Relaxed structures from a DFT study of Ca on Ga's site next to interstitial Li in GaN (P63mc)

They can include metastable forms and reference structures, such as a clean host or a free molecule. Learned potentials proposed many of the starting structures, and made any amorphous part.

A periodic cell (CaGa149LiN150, charge +1, net moment 1 μB), relaxed in HSE06:
301
Lattice="15.9242 0 0 -7.9621 13.7908 0 0 0 15.534" pbc="T T T"
Ga 3.186 1.838 0.034
Ga -1.597 4.599 0
N -0.018 1.846 1.945
N 9.569 1.843 1.94
N 12.732 1.845 1.94
N 6.42 1.852 1.909
N 1.577 4.608 1.945
N 4.789 4.605 1.943
N -0.009 7.358 1.94
N 3.189 7.358 1.946
N 6.373 7.357 1.948
N 9.554 7.355 1.95
N -1.59 10.098 1.94
N 1.594 10.11 1.946
N 4.779 10.112 1.946
N 7.961 10.109 1.948
N -3.172 12.82 1.909
N -6.371 12.857 1.943
N 0.006 12.867 1.943
N 3.188 12.871 1.946
N 6.369 12.865 1.946
N -1.597 4.599 1.955
N 7.965 4.599 1.953
N 11.146 4.599 1.95
N -3.188 7.354 1.95
N -4.778 10.109 1.953
N 3.21 1.824 2.053
Ga 4.868 0.866 2.424
Ga 1.537 0.892 2.594
Ga 7.995 0.915 2.566
Ga 11.151 0.918 2.578
Ga 14.309 0.912 2.563
Ga -0.007 3.681 2.586
Ga 3.181 3.738 2.594
Ga 6.373 3.683 2.576
Ga 9.557 3.679 2.582
Ga 12.735 3.679 2.584
Ga -1.597 6.438 2.584
Ga 4.783 6.445 2.587
Ga 7.962 6.439 2.584
Ga 11.144 6.437 2.583
Ga 1.587 6.459 2.563
Ga -3.186 9.19 2.582
Ga 0.003 9.191 2.578
Ga 3.188 9.196 2.582
Ga 6.369 9.194 2.584
Ga 9.551 9.191 2.584
Ga -4.781 11.946 2.576
Ga -1.573 11.926 2.566
Ga 1.601 11.947 2.579
Ga 4.776 11.947 2.582
Ga 7.957 11.941 2.587
N 5.23 0.658 4.375
N 1.411 0.855 4.517
N 8.03 0.901 4.525
N 11.142 0.913 4.532
N 14.24 0.894 4.517
N 6.352 3.672 4.541
N 9.549 3.68 4.539
N 12.731 3.681 4.541
N 3.149 3.866 4.517
N -1.6 6.44 4.541
N 7.961 6.439 4.539
N 11.142 6.438 4.537
N 1.569 6.527 4.517
N 4.791 6.47 4.54
N -3.19 9.197 4.539
N 0.003 9.201 4.532
N 3.188 9.205 4.535
N 6.367 9.195 4.537
N 9.551 9.193 4.539
N -1.543 11.902 4.525
N 1.604 11.945 4.534
N 4.769 11.943 4.535
N 7.939 11.922 4.54
N -4.782 11.97 4.541
N -0.003 3.679 4.556
Ca 3.408 1.709 4.922
Ga -0.128 1.79 5.109
Ga 1.57 4.731 5.109
Ga 9.591 1.848 5.182
Ga 12.704 1.846 5.179
Ga 6.524 1.869 5.206
Ga -1.604 4.603 5.179
Ga 4.761 4.645 5.185
Ga 7.962 4.61 5.175
Ga 11.141 4.605 5.175
Ga -3.195 7.355 5.175
Ga -0.024 7.382 5.179
Ga 3.193 7.378 5.171
Ga 6.377 7.369 5.179
Ga 9.553 7.355 5.176
Ga -4.789 10.106 5.175
Ga -1.583 10.077 5.182
Ga 1.597 10.111 5.173
Ga 4.778 10.112 5.175
Ga 7.953 10.1 5.179
Ga -3.135 12.722 5.206
Ga -6.42 12.861 5.185
Ga 0.027 12.855 5.176
Ga 3.188 12.867 5.173
Ga 6.354 12.852 5.171
Li 1.646 2.727 6.328
N 6.364 1.841 7.132
N 9.554 1.84 7.132
N 12.741 1.843 7.131
N 0.025 1.86 7.113
N -1.613 4.609 7.134
N 1.586 4.564 7.113
N 4.791 4.612 7.142
N 7.961 4.598 7.127
N 11.14 4.6 7.127
N 3.18 7.348 7.126
N -3.192 7.359 7.127
N -0.004 7.351 7.131
N 6.372 7.36 7.132
N 9.553 7.356 7.128
N -4.779 10.112 7.127
N -1.594 10.112 7.132
N 1.591 10.112 7.126
N 4.776 10.114 7.129
N 7.959 10.108 7.132
N -6.376 12.851 7.142
N -3.19 12.874 7.132
N -0.001 12.872 7.126
N 3.185 12.873 7.126
N 6.373 12.878 7.126
N 3.145 1.861 7.226
Ga 1.595 0.858 7.842
Ga 4.753 0.933 7.789
Ga 7.967 0.914 7.777
Ga 11.149 0.917 7.77
Ga 14.338 0.926 7.763
Ga -0.056 3.709 7.815
Ga 3.239 3.705 7.842
Ga 6.377 3.688 7.778
Ga 9.553 3.681 7.767
Ga 12.723 3.681 7.771
Ga -1.604 6.447 7.771
Ga 1.59 6.427 7.763
Ga 7.962 6.439 7.768
Ga 11.142 6.438 7.767
Ga 4.783 6.451 7.775
Ga -3.189 9.193 7.767
Ga 0.003 9.192 7.77
Ga 3.183 9.193 7.765
Ga 6.367 9.195 7.77
Ga 9.551 9.191 7.768
Ga -4.783 11.94 7.778
Ga -1.586 11.95 7.777
Ga 1.596 11.949 7.764
Ga 7.951 11.939 7.775
Ga 4.777 11.953 7.765
N 4.78 0.918 9.735
N 7.961 0.92 9.722
N 11.148 0.919 9.718
N 14.335 0.923 9.715
N -0.006 3.68 9.744
N 6.368 3.677 9.727
N 9.553 3.678 9.717
N 12.736 3.679 9.721
N -1.596 6.437 9.721
N 1.59 6.43 9.715
N 4.778 6.439 9.725
N 7.961 6.436 9.718
N 11.145 6.436 9.718
N -3.187 9.194 9.717
N 0 9.193 9.718
N 3.184 9.193 9.716
N 6.368 9.194 9.72
N 9.553 9.194 9.719
N 7.959 11.949 9.725
N -4.778 11.953 9.727
N -1.593 11.952 9.722
N 1.593 11.951 9.714
N 4.777 11.953 9.716
N 1.581 0.908 9.769
N 3.189 3.693 9.769
Ga -0.009 1.837 10.381
Ga 3.184 1.839 10.37
Ga 6.371 1.839 10.366
Ga 9.557 1.841 10.354
Ga 12.739 1.84 10.354
Ga -1.605 4.604 10.369
Ga 1.589 4.605 10.381
Ga 4.787 4.609 10.382
Ga 7.965 4.599 10.357
Ga 11.144 4.599 10.357
Ga -3.189 7.356 10.357
Ga -0.002 7.354 10.354
Ga 3.183 7.356 10.355
Ga 6.371 7.358 10.358
Ga 9.554 7.355 10.356
Ga -4.778 10.109 10.357
Ga -1.593 10.109 10.354
Ga 1.593 10.113 10.353
Ga 4.776 10.113 10.353
Ga 7.96 10.109 10.358
Ga -6.376 12.857 10.382
Ga -3.185 12.869 10.366
Ga 0.003 12.869 10.354
Ga 3.185 12.87 10.353
Ga 6.367 12.872 10.355
N 0 1.839 12.327
N 3.186 1.838 12.324
N 6.37 1.838 12.318
N 9.558 1.841 12.303
N 12.741 1.839 12.306
N -1.596 4.598 12.314
N 1.592 4.596 12.327
N 4.778 4.599 12.327
N 7.965 4.599 12.306
N 11.146 4.598 12.307
N -3.186 7.354 12.307
N 0 7.352 12.306
N 3.183 7.355 12.306
N 6.37 7.355 12.309
N 9.554 7.355 12.307
N -4.778 10.109 12.306
N -1.593 10.109 12.303
N 1.593 10.112 12.303
N 4.777 10.113 12.304
N 7.962 10.112 12.309
N -6.371 12.869 12.327
N -3.184 12.871 12.318
N 0.004 12.869 12.302
N 3.186 12.87 12.303
N 6.369 12.872 12.306
Ga 7.97 0.916 12.933
Ga 11.149 0.918 12.937
Ga 14.328 0.917 12.948
Ga 6.376 3.683 12.942
Ga 9.556 3.679 12.941
Ga 12.736 3.678 12.944
Ga -1.595 6.438 12.944
Ga 1.592 6.44 12.948
Ga 4.778 6.441 12.947
Ga 7.963 6.437 12.944
Ga 11.146 6.436 12.943
Ga -3.186 9.192 12.941
Ga 0.002 9.192 12.937
Ga 3.185 9.194 12.94
Ga 6.369 9.194 12.942
Ga 9.553 9.192 12.944
Ga -4.779 11.944 12.942
Ga -1.586 11.946 12.933
Ga 1.596 11.949 12.939
Ga 7.957 11.948 12.947
Ga 4.777 11.951 12.94
Ga 1.595 0.92 12.96
Ga 4.776 0.92 12.955
Ga -0.005 3.68 12.952
Ga 3.185 3.674 12.96
N 1.599 0.923 14.922
N 4.779 0.918 14.921
N 7.976 0.913 14.883
N 11.15 0.917 14.888
N 14.33 0.917 14.898
N -0.004 3.68 14.9
N 3.185 3.669 14.922
N 6.375 3.686 14.89
N 9.555 3.679 14.894
N 12.738 3.679 14.896
N -1.595 6.435 14.896
N 1.594 6.438 14.898
N 4.778 6.438 14.896
N 7.963 6.437 14.896
N 11.146 6.436 14.896
N -3.186 9.192 14.894
N 0.004 9.192 14.888
N 3.186 9.194 14.892
N 6.37 9.193 14.894
N 9.554 9.192 14.896
N -4.782 11.943 14.89
N -1.58 11.942 14.883
N 1.597 11.949 14.891
N 4.778 11.95 14.892
N 7.96 11.949 14.896
Ga -0.008 1.842 15.529
Ga 6.397 1.848 15.493
Ga 9.564 1.84 15.521
Ga 12.737 1.841 15.524
Ga 1.585 4.601 15.529
Ga 4.783 4.602 15.528
Ga 7.967 4.601 15.531
Ga 11.147 4.598 15.53
Ga -3.187 7.354 15.53
Ga -0.003 7.356 15.524
Ga 3.188 7.358 15.528
Ga 6.371 7.357 15.53
Ga 9.554 7.355 15.53
Ga -4.779 10.106 15.531
Ga -1.589 10.104 15.521
Ga 1.595 10.111 15.525
Ga 4.778 10.112 15.527
Ga 7.961 10.11 15.53
Ga -3.18 12.843 15.493
Ga -6.372 12.863 15.528
Ga 0.007 12.867 15.52
Ga 3.188 12.87 15.525
Ga 6.368 12.867 15.528

A periodic cell (CaGa149LiN150), relaxed in HSE06:
301
Lattice="15.9242 0 0 -7.9621 13.7908 0 0 0 15.534" pbc="T T T"
Ga 9.556 1.839 -0.001
Ga 12.736 1.837 -0.001
Ga -0.013 1.855 0.003
Ga 6.385 1.856 0.003
Ga -1.585 4.578 0.003
Ga 4.764 4.579 0.003
Ga 11.154 4.592 0.001
Ga 9.572 7.308 0.032
Ga 3.162 7.354 0.003
Ga 1.615 10.119 0.003
Ga 7.93 10.152 0.032
Ga 3.185 12.874 -0.001
Ga 6.368 12.881 0.001
Ga 6.281 7.304 0.065
N 3.185 1.84 1.949
N 7.961 4.602 1.948
N 0 7.355 1.949
N 4.781 10.111 1.948
N 0.002 12.873 1.949
N -0.005 1.842 1.956
N 6.375 1.846 1.955
N 9.556 1.841 1.95
N 12.738 1.839 1.951
N -1.592 4.592 1.956
N 1.591 4.597 1.952
N 4.776 4.596 1.955
N 11.147 4.598 1.953
N 6.359 7.35 1.982
N -3.18 7.352 1.955
N 3.183 7.355 1.955
N 9.553 7.352 1.969
N -1.585 10.112 1.952
N 1.601 10.115 1.955
N 7.958 10.114 1.969
N -6.37 12.878 1.955
N -3.182 12.879 1.952
N 3.187 12.872 1.95
N 6.37 12.872 1.953
N -4.777 10.114 2.186
Ga 1.591 0.922 2.589
Ga 4.779 0.921 2.586
Ga 7.963 0.919 2.585
Ga 11.148 0.92 2.586
Ga 14.331 0.921 2.589
Ga -0.001 3.678 2.592
Ga 3.181 3.673 2.588
Ga 6.37 3.679 2.592
Ga 9.555 3.679 2.587
Ga 12.74 3.677 2.589
Ga -1.591 6.434 2.589
Ga 1.586 6.435 2.588
Ga 4.76 6.426 2.609
Ga 7.965 6.431 2.605
Ga 11.158 6.438 2.597
Ga -3.177 9.193 2.627
Ga 0.002 9.195 2.586
Ga 3.186 9.194 2.592
Ga 6.367 9.199 2.605
Ga 9.558 9.196 2.641
Ga -4.774 11.959 2.627
Ga -1.596 11.95 2.582
Ga 1.592 11.954 2.585
Ga 4.779 11.953 2.587
Ga 7.969 11.961 2.597
N 1.589 0.925 4.544
N 4.779 0.926 4.541
N 7.964 0.921 4.537
N 11.147 0.92 4.538
N 14.33 0.92 4.541
N 0.001 3.678 4.543
N 3.184 3.679 4.541
N 6.369 3.681 4.543
N 9.553 3.678 4.54
N 12.739 3.676 4.541
N -1.59 6.431 4.544
N 1.593 6.435 4.541
N 0.006 9.193 4.541
N 3.187 9.193 4.543
N -1.592 11.953 4.541
N 1.594 11.953 4.537
N 4.777 11.951 4.54
N 4.774 6.434 4.553
N 7.959 6.433 4.553
N 11.147 6.437 4.551
N -3.162 9.181 4.583
N 6.365 9.193 4.552
N 9.532 9.181 4.591
N -4.777 11.978 4.583
N 7.963 11.952 4.551
Ga -0.001 1.841 5.176
Ga 3.185 1.839 5.175
Ga 6.371 1.839 5.172
Ga 9.555 1.838 5.172
Ga 12.739 1.839 5.175
Ga -1.592 4.595 5.176
Ga 1.592 4.597 5.177
Ga 4.774 4.594 5.181
Ga 7.962 4.594 5.181
Ga 11.148 4.596 5.175
Ga -3.178 7.35 5.192
Ga 9.553 7.349 5.198
Ga 0 7.355 5.175
Ga 3.18 7.355 5.181
Ga 6.367 7.354 5.185
Ga -4.774 10.115 5.156
Ga -1.583 10.115 5.186
Ga 1.593 10.115 5.172
Ga 4.774 10.115 5.181
Ga 7.956 10.115 5.198
Ga -6.371 12.88 5.191
Ga -3.179 12.879 5.186
Ga 0 12.872 5.17
Ga 3.184 12.873 5.172
Ga 6.369 12.873 5.175
N -0.002 1.84 7.129
N 3.184 1.842 7.127
N 6.371 1.839 7.124
N 9.555 1.837 7.124
N 12.739 1.839 7.128
N -1.593 4.595 7.129
N 1.592 4.597 7.13
N 4.775 4.597 7.132
N 7.961 4.595 7.134
N 11.148 4.593 7.127
N -3.184 7.349 7.142
N 0.002 7.354 7.127
N 3.184 7.353 7.132
N 6.368 7.354 7.137
N 9.552 7.35 7.15
N -4.777 10.114 7.128
N -1.587 10.115 7.137
N 1.593 10.115 7.124
N 4.774 10.115 7.134
N 7.956 10.114 7.149
N -6.375 12.876 7.142
N -3.181 12.876 7.137
N 0.003 12.874 7.123
N 3.183 12.873 7.124
N 6.367 12.874 7.127
Ga 1.592 0.925 7.764
Ga 4.777 0.923 7.761
Ga 7.962 0.919 7.76
Ga 11.147 0.92 7.761
Ga 14.331 0.921 7.763
Ga -0.001 3.678 7.764
Ga 3.182 3.677 7.766
Ga 6.365 3.673 7.758
Ga 9.559 3.673 7.758
Ga 12.74 3.677 7.763
Ga -1.589 6.433 7.764
Ga 1.59 6.434 7.766
Ga 4.774 6.435 7.768
Ga 7.959 6.432 7.769
Ga 11.149 6.429 7.766
Ga -3.186 9.196 7.76
Ga 0.003 9.192 7.761
Ga 3.178 9.193 7.758
Ga 6.365 9.193 7.769
Ga 9.561 9.198 7.768
Ga -4.776 11.951 7.76
Ga -1.587 11.955 7.76
Ga 1.592 11.953 7.76
Ga 4.775 11.958 7.757
Ga 7.957 11.957 7.766
N 1.591 0.927 9.713
N 4.775 0.926 9.71
N 7.963 0.92 9.713
N 11.148 0.92 9.713
N 14.331 0.921 9.716
N 0 3.678 9.715
N 3.184 3.679 9.719
N 6.362 3.672 9.71
N 9.56 3.67 9.709
N 12.739 3.677 9.716
N -1.587 6.432 9.713
N 1.593 6.435 9.719
N 4.777 6.436 9.725
N 7.956 6.427 9.726
N 11.145 6.428 9.715
N -3.183 9.194 9.718
N 0.005 9.189 9.709
N 3.175 9.191 9.709
N 6.358 9.193 9.726
N 9.559 9.197 9.732
N -4.777 11.954 9.718
N -1.586 11.956 9.706
N 1.592 11.953 9.713
N 4.774 11.961 9.709
N 7.954 11.955 9.714
Ga 6.368 1.833 10.349
Ga 9.555 1.833 10.349
Ga 7.961 4.572 10.321
Ga -3.182 7.348 10.339
Ga 9.557 7.348 10.339
Ga -1.583 10.118 10.337
Ga 1.586 10.115 10.349
Ga 4.755 10.126 10.321
Ga 7.957 10.12 10.339
Ga -6.375 12.878 10.339
Ga -3.176 12.878 10.337
Ga 3.18 12.875 10.349
Ga -0.001 1.841 10.352
Ga 3.184 1.839 10.354
Ga 12.739 1.839 10.352
Ga -1.591 4.596 10.352
Ga 1.59 4.596 10.353
Ga 4.775 4.594 10.353
Ga 11.149 4.593 10.353
Ga -0.001 7.355 10.354
Ga 3.181 7.355 10.353
Ga 6.367 7.354 10.354
Ga -4.763 10.122 10.362
Ga 0 12.872 10.352
Ga 6.367 12.875 10.353
N -0.005 1.843 12.302
N 3.185 1.839 12.306
N 6.371 1.833 12.299
N 9.557 1.829 12.302
N 12.737 1.838 12.305
N 7.961 4.53 12.276
N -1.592 4.591 12.302
N 1.592 4.597 12.306
N 4.78 4.599 12.307
N 11.144 4.592 12.307
N -3.185 7.331 12.279
N 9.539 7.335 12.295
N 0 7.355 12.306
N 3.187 7.357 12.307
N 6.386 7.365 12.329
N -4.746 10.132 12.337
N -1.566 10.126 12.275
N 1.588 10.118 12.299
N 4.718 10.146 12.276
N 7.936 10.11 12.295
N -6.391 12.884 12.279
N -3.161 12.889 12.275
N 0.004 12.874 12.304
N 3.177 12.879 12.302
N 6.364 12.872 12.307
Ga 1.586 0.926 12.944
Ga 4.78 0.921 12.945
Ga 7.962 0.916 12.942
Ga 11.147 0.92 12.942
Ga 14.332 0.924 12.942
Ga -0.002 3.677 12.943
Ga 3.181 3.676 12.943
Ga 6.355 3.654 12.943
Ga 9.569 3.654 12.942
Ga 12.743 3.676 12.942
Ga 7.968 6.32 12.86
Ga -1.591 6.428 12.944
Ga 1.588 6.433 12.943
Ga 4.773 6.434 12.948
Ga 11.152 6.434 12.941
Ga -3.12 9.166 12.926
Ga 0.002 9.196 12.945
Ga 3.157 9.193 12.943
Ga 9.585 9.212 12.877
Ga 6.272 9.258 12.86
Ga -4.769 12.023 12.926
Ga -1.592 11.952 12.938
Ga 1.589 11.954 12.942
Ga 4.764 11.977 12.942
Ga 7.963 11.958 12.941
Li 7.832 8.2 14.123
N -2.948 9.06 14.807
N 9.316 9.057 14.796
N -4.775 12.224 14.807
N 7.968 0.924 14.895
N 11.147 0.92 14.895
N 14.326 0.923 14.895
N 1.565 0.974 14.892
N 4.806 0.976 14.894
N 0 3.678 14.894
N 3.179 3.68 14.894
N 6.37 3.689 14.892
N 9.553 3.682 14.894
N 12.739 3.671 14.895
N -1.559 6.385 14.892
N 1.591 6.43 14.894
N 4.742 6.416 14.901
N 7.922 6.426 14.869
N 11.16 6.431 14.898
N 0.063 9.191 14.894
N 3.195 9.189 14.893
N 6.341 9.164 14.869
N 4.78 11.949 14.894
N -1.59 11.954 14.894
N 1.599 11.956 14.895
N 7.964 11.967 14.898
Ga 3.184 1.841 15.525
Ga 1.588 4.595 15.532
Ga 7.956 4.592 15.531
Ga -3.129 7.328 15.527
Ga 0.001 7.354 15.525
Ca -4.768 10.119 15.484
Ga -1.541 10.095 15.522
Ga 4.77 10.111 15.531
Ga -6.365 12.934 15.527
Ga -3.176 12.925 15.522
Ga -0.001 12.871 15.529

A periodic cell (CaGa149LiN150, charge +1, net moment 1 μB), relaxed in DD-r2SCAN (18.4% exact exchange):
301
Lattice="15.8551 0 0 -7.9275 13.7309 0 0 0 15.4707" pbc="T T T"
Ga 3.17 1.831 0.038
Ga -1.591 4.58 0.002
Ga 7.932 4.582 -0.001
Ga 11.097 4.579 -0.001
Ga -3.174 7.323 -0.001
Ga 6.343 7.326 -0.002
Ga 9.512 7.324 -0.001
Ga -4.759 10.063 -0.001
Ga 7.925 10.067 -0.002
N -0.019 1.839 1.939
N 6.392 1.845 1.903
N 9.527 1.836 1.934
N 12.675 1.837 1.934
N -1.592 4.58 1.95
N 1.569 4.589 1.939
N 4.766 4.585 1.938
N 7.929 4.58 1.947
N 11.096 4.58 1.944
N -3.175 7.323 1.944
N -0.011 7.327 1.934
N 3.175 7.326 1.941
N 6.344 7.326 1.942
N 9.511 7.324 1.944
N -4.759 10.066 1.947
N -1.584 10.054 1.934
N 1.586 10.067 1.94
N 4.757 10.069 1.94
N 7.926 10.065 1.942
N -6.345 12.802 1.938
N -3.159 12.765 1.903
N 0.005 12.812 1.938
N 3.173 12.816 1.94
N 6.341 12.81 1.941
N 3.196 1.816 2.049
Ga 4.847 0.863 2.412
Ga 1.529 0.889 2.588
Ga 7.96 0.912 2.558
Ga 11.102 0.914 2.57
Ga 14.245 0.909 2.555
Ga -0.008 3.666 2.579
Ga 3.165 3.723 2.588
Ga 6.344 3.668 2.568
Ga 9.514 3.664 2.574
Ga 12.678 3.664 2.576
Ga -1.591 6.411 2.576
Ga 1.579 6.432 2.555
Ga 4.762 6.417 2.579
Ga 7.927 6.412 2.576
Ga 11.095 6.41 2.575
Ga -3.173 9.151 2.574
Ga 0.002 9.151 2.57
Ga 3.174 9.157 2.574
Ga 6.341 9.154 2.576
Ga 9.508 9.152 2.576
Ga -4.761 11.895 2.568
Ga -1.566 11.873 2.558
Ga 1.593 11.895 2.572
Ga 4.755 11.896 2.574
Ga 7.921 11.89 2.579
N 5.213 0.652 4.356
N 1.401 0.853 4.502
N 7.995 0.898 4.509
N 11.093 0.909 4.516
N 14.176 0.89 4.5
N -0.004 3.664 4.541
N 6.322 3.656 4.524
N 9.506 3.664 4.523
N 12.674 3.666 4.524
N 3.132 3.852 4.502
N -1.594 6.414 4.524
N 4.77 6.443 4.524
N 7.925 6.411 4.522
N 11.092 6.411 4.521
N 1.56 6.501 4.5
N -3.177 9.158 4.523
N 0.002 9.161 4.516
N 3.173 9.166 4.519
N 6.339 9.156 4.521
N 9.508 9.154 4.522
N -1.537 11.85 4.509
N -4.762 11.92 4.524
N 1.597 11.893 4.517
N 4.747 11.892 4.519
N 7.903 11.871 4.524
Ca 3.399 1.699 4.902
Ga -0.132 1.784 5.092
Ga 1.56 4.714 5.092
Ga 9.548 1.84 5.163
Ga 12.647 1.839 5.161
Ga 6.499 1.863 5.189
Ga -1.599 4.585 5.161
Ga 4.738 4.626 5.167
Ga 7.926 4.591 5.156
Ga 11.091 4.586 5.156
Ga -3.183 7.324 5.156
Ga 3.178 7.347 5.153
Ga 6.348 7.337 5.161
Ga 9.51 7.324 5.157
Ga -0.026 7.351 5.161
Ga -1.576 10.034 5.163
Ga -4.77 10.064 5.156
Ga 1.589 10.068 5.154
Ga 4.756 10.069 5.157
Ga 7.918 10.057 5.161
Ga -3.121 12.663 5.189
Ga -6.394 12.807 5.167
Ga 0.026 12.8 5.157
Ga 3.174 12.812 5.154
Ga 6.325 12.797 5.153
Li 1.641 2.714 6.29
N 6.335 1.834 7.105
N 9.511 1.832 7.105
N 12.684 1.836 7.104
N 0.022 1.852 7.086
N 1.577 4.546 7.086
N -1.608 4.589 7.107
N 4.769 4.592 7.116
N 7.925 4.579 7.1
N 11.09 4.581 7.1
N -3.179 7.328 7.1
N -0.005 7.32 7.104
N 3.165 7.317 7.1
N 6.343 7.329 7.105
N 9.51 7.325 7.101
N -4.76 10.07 7.1
N -1.588 10.069 7.105
N 1.583 10.068 7.099
N 4.754 10.07 7.102
N 7.923 10.065 7.105
N -6.349 12.796 7.116
N -3.177 12.819 7.105
N -0.002 12.816 7.099
N 3.17 12.818 7.099
N 6.344 12.823 7.1
N 3.131 1.854 7.201
Ga 7.931 0.911 7.749
Ga 11.1 0.914 7.741
Ga 14.274 0.922 7.735
Ga 6.347 3.673 7.749
Ga 9.51 3.665 7.738
Ga 12.667 3.666 7.742
Ga -1.598 6.42 7.742
Ga 1.581 6.4 7.735
Ga 4.761 6.424 7.746
Ga 7.926 6.412 7.739
Ga 11.092 6.411 7.738
Ga -3.176 9.154 7.738
Ga 0.002 9.153 7.741
Ga 3.168 9.154 7.735
Ga 6.338 9.156 7.741
Ga 9.508 9.153 7.739
Ga -4.764 11.889 7.749
Ga -1.58 11.899 7.749
Ga 1.588 11.898 7.735
Ga 4.755 11.902 7.735
Ga 7.916 11.888 7.746
Ga 1.586 0.856 7.812
Ga 4.731 0.93 7.76
Ga -0.056 3.693 7.785
Ga 3.222 3.69 7.812
N 1.572 0.905 9.731
N 4.758 0.914 9.698
N 7.926 0.917 9.685
N 11.098 0.916 9.681
N 14.271 0.92 9.677
N -0.007 3.665 9.706
N 3.173 3.678 9.731
N 6.339 3.662 9.69
N 9.511 3.663 9.679
N 12.68 3.664 9.683
N -1.59 6.41 9.683
N 1.582 6.403 9.677
N 4.756 6.412 9.688
N 7.925 6.409 9.681
N 11.096 6.409 9.68
N -3.174 9.155 9.679
N -0.001 9.154 9.681
N 3.169 9.153 9.678
N 6.339 9.155 9.683
N 9.511 9.155 9.681
N -4.759 11.902 9.69
N -1.588 11.901 9.685
N 1.585 11.9 9.676
N 4.756 11.902 9.678
N 7.924 11.898 9.688
Ga -0.01 1.83 10.341
Ga 3.169 1.832 10.331
Ga 6.342 1.831 10.327
Ga 9.515 1.834 10.314
Ga 12.682 1.833 10.315
Ga -1.599 4.585 10.329
Ga 1.581 4.585 10.341
Ga 4.764 4.589 10.342
Ga 7.929 4.58 10.317
Ga 11.094 4.58 10.317
Ga -3.176 7.325 10.317
Ga -0.003 7.323 10.315
Ga 3.168 7.325 10.316
Ga 6.342 7.327 10.318
Ga 9.511 7.324 10.316
Ga -4.759 10.066 10.317
Ga -1.588 10.066 10.314
Ga 1.585 10.07 10.313
Ga 4.754 10.07 10.314
Ga 7.924 10.066 10.318
Ga -6.349 12.802 10.342
Ga -3.172 12.815 10.327
Ga 0.002 12.814 10.314
Ga 3.17 12.815 10.313
Ga 6.339 12.817 10.316
N -0.001 1.832 12.279
N 3.171 1.831 12.276
N 6.341 1.831 12.271
N 9.515 1.833 12.255
N 12.685 1.832 12.258
N -1.59 4.579 12.266
N 1.584 4.577 12.279
N 4.756 4.579 12.279
N 7.929 4.58 12.258
N 11.097 4.579 12.259
N -3.174 7.323 12.259
N -0.001 7.321 12.258
N 3.168 7.323 12.258
N 6.342 7.324 12.26
N 9.512 7.324 12.259
N -4.758 10.066 12.258
N -1.587 10.066 12.255
N 1.585 10.069 12.255
N 4.755 10.07 12.256
N 7.926 10.069 12.26
N -6.345 12.815 12.279
N -3.172 12.816 12.271
N 0.003 12.813 12.254
N 3.171 12.815 12.255
N 6.34 12.817 12.258
Ga 1.587 0.917 12.91
Ga 4.754 0.916 12.905
Ga 7.935 0.912 12.883
Ga 11.099 0.914 12.887
Ga 14.265 0.914 12.898
Ga -0.007 3.665 12.902
Ga 3.17 3.659 12.91
Ga 6.347 3.667 12.892
Ga 9.513 3.664 12.891
Ga 12.68 3.663 12.894
Ga -1.589 6.41 12.894
Ga 1.584 6.412 12.898
Ga 4.756 6.414 12.897
Ga 7.927 6.41 12.893
Ga 11.096 6.409 12.893
Ga -3.173 9.152 12.891
Ga 0.001 9.153 12.887
Ga 3.171 9.155 12.89
Ga 6.34 9.155 12.892
Ga 9.511 9.153 12.893
Ga -4.76 11.893 12.892
Ga -1.579 11.895 12.883
Ga 1.588 11.898 12.889
Ga 4.755 11.899 12.89
Ga 7.921 11.897 12.897
N 7.941 0.909 14.824
N 11.101 0.913 14.83
N 14.267 0.913 14.839
N -0.006 3.664 14.842
N 6.346 3.67 14.831
N 9.513 3.663 14.835
N 12.682 3.664 14.837
N -1.589 6.408 14.837
N 1.586 6.411 14.839
N 4.756 6.411 14.838
N 7.927 6.409 14.837
N 11.096 6.409 14.837
N -3.173 9.153 14.835
N 0.003 9.152 14.83
N 3.172 9.154 14.833
N 6.341 9.154 14.835
N 9.511 9.153 14.837
N -4.762 11.891 14.831
N -1.574 11.891 14.824
N 1.589 11.897 14.833
N 4.756 11.899 14.833
N 7.924 11.898 14.838
N 1.591 0.92 14.864
N 4.757 0.915 14.864
N 3.17 3.654 14.864
Ga 6.369 1.841 15.432
Ga -3.167 12.787 15.432
Ga -0.009 1.835 15.469
Ga 9.522 1.833 15.46
Ga 12.68 1.833 15.463
Ga 1.577 4.582 15.469
Ga 4.761 4.583 15.468
Ga -0.005 7.325 15.463
Ga 3.173 7.327 15.467
Ga -1.583 10.06 15.46
Ga 1.587 10.067 15.465
Ga 4.756 10.069 15.467
Ga -6.345 12.808 15.468
Ga 0.007 12.811 15.459
Ga 3.173 12.815 15.465
Ga 6.339 12.812 15.467
